Simulation summary

Ru(0001) (clean) vs. a-HfO2 (6.7 OH nm⁻²), initial uptake of HfCl4 after the inhibitor pentanenitrile (100 Pa; a full layer wherever it stays), 10 Pa precursor partial pressure
functional: transition-state theory on rev-vdW-DF2//r2SCAN+rVV10 (no better than guessing on published processes)
remark: this method missed its lab check on sticking probabilities; first steps on ideal surfaces, not a film's selectivity; one patch of a glass that a learned potential made; this approach missed its lab check on selectivity; uptake on HfO2 may be too high; uptake on Ru(0001) may be too high
log10 of the uptake rate on Ru(0001) over that on HfO2 (150 °C): 0.0
log10 of the uptake rate on Ru(0001) over that on HfO2 (250 °C): 0.0